Formula	Symmetry	System	Method	Remark	Result
RbCd2BO3BrCl	R3, no. 146	-	HISS	-	hole mass (harmonic mean over directions) 2.131 m_e; shear modulus (Hill average) 9.47 GPa; Young's modulus (Hill average) 25.25 GPa; highest zone-centre vibration of the computed cell 1290 cm⁻¹; energy of mixing from RbCd2BO3Br2 and RbCd2BO3Cl2 in the R32 structure -0.250 meV/atom; Poisson's ratio (Hill average) 0.333
Ba2Lu2O5 (barium lutetium oxide)	P4/mmm, no. 123	pressure: 12 GPa	PBEsol	-	volume 15.2 Å³ per atom
Ti3NbC3N	Amm2	-	SevenNet-l3i5 (machine-learned potential)	-	volume 10.4 Å³ per atom
SnCd2Te3 (tin cadmium telluride)	Ama2, no. 40	-	r2SCAN	-	shear modulus (Hill average) 23.17 GPa; Young's modulus (Hill average) 59.83 GPa; Poisson's ratio (Hill average) 0.291; longitudinal speed of sound in a polycrystal 3.387 km/s; transverse speed of sound in a polycrystal 1.839 km/s; elastic Debye temperature 198.1 K
In3AlN3Sb	R3m, no. 160	-	r2SCAN	-	energy of formation -0.16 eV per atom
Li3TaSe2Te2	Cmm2	+1.5% uniaxial strain along [010], other dimensions held	r2SCAN	without LO-TO splitting	top optical phonon 374 cm⁻¹
LiNbF6	C2/m	-	PBEsol	-	elastic Debye temperature 269.5 K
Mg4SSe3	Pm-3m, no. 221	-1.5% [001] uniaxial strain, lateral dimensions fixed	PBEsol	-	lowest optical phonon at the zone centre (negative if imaginary) 77.48 cm⁻¹; mean electronic relative permittivity 6.381; long-wavelength refractive index (mean over directions) 2.526
TiSnO4 (titanium tin oxide)	Cmmm, no. 65	with the lattice vectors of HfSnO4	r2SCAN	-	computed smallest direct gap 1.831 eV
BeHg3S2Se2	Fmm2, no. 42	-	r2SCAN	-	lowest optical phonon at the zone centre (negative if imaginary) 21.25 cm⁻¹
Au2HPS4	P1, no. 1	-	LDA	doubtful: it includes the strain energy of another functional's geometry	energy of formation -0.14 eV per atom
Ge6SSe4Te	P3m1	-	PET-OMat-S (machine-learned potential)	-	volume 24.2 Å³ per atom
CaTiPt2Ge	I-4m2	-	HISS	-	density of states within about 0.2 eV of the Fermi level 0.550 states/eV per atom; shear modulus (Hill average) 22.82 GPa; Young's modulus (Hill average) 64.66 GPa; elastic constant C11 132.1 GPa; elastic constant C12 122.0 GPa; elastic constant C13 120.7 GPa
B2AsSb	P-4m2, no. 115	-	PBEsol	-	lowest optical phonon at the zone centre (negative if imaginary) 152.2 cm⁻¹; mean lattice thermal conductivity at 300 K 286.7 W/(m K); lattice thermal conductivity across the c axis at 300 K 326.8 W/(m K); lattice thermal conductivity along the c axis at 300 K 206.6 W/(m K); mean lattice thermal conductivity at 300 K with a single isotope of each element 373.7 W/(m K)
MgPb5ZnTe7 (magnesium lead zinc telluride)	R3m, no. 160	with the lattice vectors of MgCd5ZnTe7	r2SCAN	-	computed band gap 0.44 eV
Sr2H4SeS3	Cm	-1% uniaxial strain along [001]	HSE06+D3(BJ)	-	computed band gap 4.17 eV